Simulation summary

Compound, System, Theory, Remark, Transition-state energy (relative to the separated reactants) [eV], "Shift of the transition-state energy by the inhibitor (inhibited less uninhibited surface, each at its best site) [eV]"
amorphous HfO₂ with 6.7 OH/nm², "reaction Hf(NMe2)4 → HfC8H24N4(H)* (in which the surface's O-H bond parts, with what it took from the surface in brackets; Hf(NMe2)4 = tetrakis(dimethylamido)hafnium) at a full inhibitor layer of methanethiol (bound by MeSH + OH* → CH3S* + H2O; 3.3 per nm²), surface cell area 1.19 nm²", HSE06-D3(BJ)//r2SCAN+rVV10, "not checked against measurements; from a constrained structure, not a true saddle; one patch of a glass that a learned potential made", -1.35, 1.13